First-principles data

r2SCAN on HSE06 geometries gives the Ca_Y-v_O associate in bixbyite yttrium sesquioxide (charge 0, spin 1/2, on the Y site with 6 O at a mean 2.28 Å, about C1 symmetry, nucleus: Y with 5 O at 2.22 to 2.30 Å, with the most spin) (remark: the isotropic part lacks core polarization) an isotropic HFCC of ⁸⁹Y of -73.6 MHz and a ⁸⁹Y uniaxial hyperfine constant (A∥ − a_iso)/2 of -7.34 MHz.